DFT results

DFT (PBEsol) gives TaAsO5 (P4/nmm) a shear modulus (Hill average) of 65.17 GPa, a Young's modulus (Hill average) of 168.9 GPa, an elastic constant C11 of 291.1 GPa, an elastic constant C12 of 59.43 GPa and an elastic constant C13 of 85.76 GPa.
DFT (PBEsol) gives Cd2Hg2S3Se (Pmm2) a shear modulus (Hill average) of 15.76 GPa, a Young's modulus (Hill average) of 43.37 GPa, a Poisson's ratio (Hill average) of 0.376, a longitudinal speed of sound in a polycrystal of 3.511 km/s, a transverse speed of sound in a polycrystal of 1.565 km/s and an elastic Debye temperature of 177.8 K.
SevenNet-0 (machine-learned potential) predicts that Pd3Ni3CuAu2In3 (P-1) (remark: doubtful: it relaxed to a cell whose proportions differ from the given one's by over 8%) has a shear modulus (Hill average) of 22.58 GPa, a Young's modulus (Hill average) of 64.23 GPa, a highest zone-centre vibration of the computed cell of 201.4 cm⁻¹, an energy of mixing from PdNiAuIn and PdNiCuIn in the Pmmm structure of 1.624 meV/atom, a Poisson's ratio (Hill average) of 0.422 and a longitudinal speed of sound in a polycrystal of 3.813 km/s.
PET-MAD-S 1.6 (machine-learned potential) predicts that Ti2Ru3PtAl2 (I-4m2) has a shear modulus (Hill average) of 111.2 GPa, a Young's modulus (Hill average) of 280.3 GPa, an elastic constant C11 of 342.4 GPa, an elastic constant C12 of 134.2 GPa, an elastic constant C13 of 111.6 GPa and an elastic constant C33 of 358.5 GPa.
PET-OMAD-S (machine-learned potential) gives NaIrS2 (P63/mmc) a shear modulus (Hill average) of 32.23 GPa, a Young's modulus (Hill average) of 84.73 GPa, an elastic constant C11 of 179.7 GPa, an elastic constant C12 of 62.41 GPa, an elastic constant C13 of 39.19 GPa and an elastic constant C33 of 90.94 GPa.
MACE-MPA-0+D3(BJ) (machine-learned potential) gives SrAl2Se4 (P4/nbm) a shear modulus (Hill average) of 23.13 GPa, a Young's modulus (Hill average) of 57.90 GPa, an elastic constant C11 of 54.61 GPa, an elastic constant C12 of 27.38 GPa, an elastic constant C13 of 22.76 GPa and an elastic constant C33 of 104.9 GPa.
PET-OMAD-S (machine-learned potential) predicts that Ba2CuZnGe2 (P-6m2) has a shear modulus (Hill average) of 23.00 GPa, a Young's modulus (Hill average) of 58.93 GPa, an elastic constant C11 of 82.23 GPa, an elastic constant C12 of 37.27 GPa, an elastic constant C13 of 26.30 GPa and an elastic constant C33 of 65.14 GPa.
DFT (PBEsol) gives Ba2InPO6 (Fm-3m) a shear modulus (Hill average) of 96.19 GPa, a Young's modulus (Hill average) of 241.0 GPa, an elastic constant C11 of 265.0 GPa, an elastic constant C12 of 110.9 GPa and an elastic constant C44 of 111.6 GPa.